Compound & Case & Method & Remark & sum of the two in-plane components of the infrared intensity per cell [km/mol] \\
\hline
(101)-oriented alpha-cristobalite SiO₂ with 4.9 Q3 Si-OH surface sites per nm² & band of the antisymmetric N-C stretch of CH3 bonded to N (3 modes per cell) at the reacting site after the step Ge-O-H* + Hf(NMe2)4 → Ge-O-Hf(NMe2)3* + HNMe2 (earlier: GeCl4 binds at O-H and loses Cl as HCl, then H2O replaces the grafted group's Cl with OH, releasing HCl (three times)), simulation cell of 1.6 nm² & DFT (PBEsol) & not checked against measurements; the product may have lower forms; rough, from few k-points & 130 \\